Computed values

Sc4RuAg3 in P4/mmm, (110) surface, 9.2 Å film | DFT-PBEsol | WF: 3.7 eV
Sr2Rh4NiSb3 in P-4m2, no. 115 | DFT-r2SCAN | density of states N(E) averaged over approximately EF ± 0.4 eV: 0.709 states/eV per atom | electron spin polarization in an energy window around EF: -13.95 % | maximum local spin moment: 0.797 Bohr magnetons
La4B2N5 in C2/m | optB88-vdW | density of states N(E) averaged over approximately EF ± 0.4 eV: 0.131 states/eV per atom
La6In2NO in Fm-3m, no. 225, Sn_In, 1 in 8 | r²SCAN+SOC (remark: doubtful) | density of states N(E) averaged over approximately EF ± 0.4 eV: 0.528 states/eV per atom
Ba6In2O in P21/c, neutral Ba vacancy (site 2 of 3), 36-atom cell | DFT-r2SCAN | maximum host-atom displacement: 1.191 Å
Y8Ge5S in I-4, no. 82, Sb_Ge (site 2 of 2), 1 in 10 | r²SCAN+SOC (remark: doubtful: the cells may differ in a second way, such as a distortion that only some of them made, so their differences needn't come from the stated change) | density of states N(E) averaged over approximately EF ± 0.4 eV: 0.655 states/eV per atom
CsHgBrI2 in P21/m, no. 11 | r²SCAN+D4 | electron effective mass m*: 0.57 m_e
SrAl in R-3m, (11-20) surface, 8.9 Å film | DFT (LDA) | WF: 3.3 eV
alpha-ZrNCl, atomically thin sheet, 2 layers | r²SCAN+rVV10 | valence band maximum below the vacuum level: 6.8 eV
BaSiTe3 in P-1, no. 2, (001)-oriented surface, 7.9 Å film | vdW-DF2 (remark: doubtful: it includes the strain energy of another functional's geometry) | surface formation energy: 0.2 J/m^2
LuScS2Br2 in Pmm2 | rev-vdW-DF2 (remark: doubtful) | electron effective mass m*: 1.66 m_e
Tl2ReCl6 in Fm-3m, no. 225 | PET-OMat-S (machine-learned potential) (remark: not the ground state) | mean atomic volume: 29 A^3/atom
Rb2PtH4 in P42/mnm, no. 136, neutral V_Rb, 56-atom cell | r²SCAN+rVV10 | total magnetic moment per cell: 1 Bohr magnetons | maximum local spin moment: 0.084 Bohr magnetons
La2AuZnSi2 in P-6m2, no. 187, neutral V_Si (next to 3 Zn), 24-atom cell, from the pure elements | TM (remark: doubtful: it includes the strain energy of another functional's geometry) | formation enthalpy: 2.7 eV
antiperovskite Mn4N in Pm-3m, no. 221 | PBEsol+DMFT | maximum PM-phase persistent d-shell moment: 3.860 Bohr magnetons | largest instantaneous d-shell magnetic moment: 3.951 Bohr magnetons
RbSe3 in P-1, no. 2 | DFT-r2SCAN | formation energy per atom: -0.6 eV per atom